Ge4Si2V3 in #5 was studied in r²SCAN+rVV10 (remark: doubtful: it includes the strain energy of another functional's geometry), where its energy of mixing ΔE_mix (reference states: VGe2 and VSi2, both in space group P6222) equals 28.42 meV per atom.